Formula; Symmetry; Case; Functional; Result
NbGa; #63; (010) in-plane biaxial strain of -1%; r2SCAN; "unit-cell parameter a 3.507 Å; unit cell dimension b 9.996 Å; lattice parameter c 3.710 Å; density ρ 8.305 g/cc; average nearest-neighbor distance ⟨d_NN⟩ 2.534 Å; shortest center-to-vertex distance in the Nb coordination polyhedron 2.641 Å"
Sr2PdAgP2; #187; -; r2SCAN; "unit-cell parameter a 4.255 Å; lattice parameter c 8.682 Å; density ρ 5.508 g/cc; average nearest-neighbor distance ⟨d_NN⟩ 2.719 Å"
Ba3Lu2O7; #139; at 12 GPa; r2SCAN; "unit-cell parameter a 4.148 Å; lattice parameter c 21.21 Å; density ρ 7.955 g/cc; average nearest-neighbor distance ⟨d_NN⟩ 2.219 Å; shortest center-to-vertex distance in the Ba coordination polyhedron 2.464 Å; distance from Ba to its farthest first-shell neighbor 2.946 Å"
ScAlN2; #123; (001) in-plane biaxial strain of +1.6%; r2SCAN; "unit-cell parameter a 3.098 Å; lattice parameter c 4.279 Å; density ρ 4.041 g/cc; average nearest-neighbor distance ⟨d_NN⟩ 2.139 Å; shortest center-to-vertex distance in the N coordination polyhedron 2.139 Å; distance from N to its farthest first-shell neighbor 2.191 Å"
Ga3AsSb2; #115; -; r2SCAN; "unit-cell parameter a 4.234 Å; lattice parameter c 17.90 Å; density ρ 5.461 g/cc; average nearest-neighbor distance ⟨d_NN⟩ 2.572 Å"
MgZn5S3Se3; #156; (0001) in-plane biaxial strain of -1.2%; r2SCAN; "unit-cell parameter a 3.890 Å; lattice parameter c 19.53 Å; density ρ 4.441 g/cc; average nearest-neighbor distance ⟨d_NN⟩ 2.365 Å; shortest center-to-vertex distance in the Mg coordination polyhedron 2.406 Å; distance from Mg to its farthest first-shell neighbor 2.580 Å"
CaPb2Te3; #71; -; PBEsol; "unit-cell parameter a 4.527 Å; unit cell dimension b 6.402 Å; lattice parameter c 13.62 Å; density ρ 7.044 g/cc; average nearest-neighbor distance ⟨d_NN⟩ 3.186 Å"
YInGe2O7; C2; -; r2SCAN; "unit-cell parameter a 6.878 Å; unit cell dimension b 8.931 Å; lattice parameter c 4.900 Å; density ρ 5.187 g/cc; average nearest-neighbor distance ⟨d_NN⟩ 1.828 Å; β angle of the conventional unit cell 101.4 °"